Simulation summary

We ran r2SCAN meta-GGA on a defect pair of a C dopant on a Si site and a C dopant on a Si site in alpha-quartz silica (P3_221) (charge +1, C1 symmetry, local vibrational mode: the 2nd highest of 5) (remark: its lab check passed, but had no case like this) and found that its harmonic vibrational frequency is 1555 1/cm, its harmonic wavenumber for ¹²C → ¹³C isotopic substitution at both C sites of the defect is 1515 1/cm and its ¹⁸O-labelled mode wavenumber in the harmonic approximation (label replacing one ¹⁶O at 1.27 Å from the C of the defect) is 1539 1/cm.

When Ag on Si's site next to interstitial H in diamond cubic Si (Fd-3m) (charge -1, Cs symmetry, local vibrational mode: the highest of 2, mainly a stretch of Si-H) is calculated with HSE06 at r2SCAN's lattice (remark: rough, as the stretch pulls hard on its neighbours), the harmonic vibrational frequency (64-site supercell, single k-point) is 1894 1/cm.